[r²SCAN] Al2CuRh3 (No. 123), v_Rh× (14-fold site), 24 atoms per supercell: average displacement of first-nearest-neighbor atoms away from the defect site = -0.005 Å, maximum change in position of a host atom = 0.027 Å
[r²SCAN] Heusler AlPd2Ti(110) slab, 6.6 Å slab: mean NN distance = 2.612 Å, extent of the slab's atomic coordinates along the surface normal = 4.433 Å, minimum atomic pair distance r_min = 2.566 Å